{"compound": "AlN (hexagonal, P63mc) with 6.25% Ge occupancy on the Al site (3.0×10²¹ cm⁻³)", "system": "periodic array of neutral dopants, at the undoped r2SCAN lattice, no spin-orbit coupling", "method": "HSE06 on r2SCAN geometries", "remark": "not checked against measurements; its carriers are neither clearly free nor bound", "mean energy of the majority-spin Ge p level in the conduction band (above the valence band edge) [eV]": 6.47, "bottom of the majority-spin Ge p level in the conduction band (above the valence band edge) [eV]": 6.08, "top of the majority-spin Ge p level in the conduction band (above the valence band edge) [eV]": 6.58, "filling of the majority-spin Ge p level in the conduction band [%]": 0.0, "share on Ge of the majority-spin Ge p level in the conduction band [%]": 28}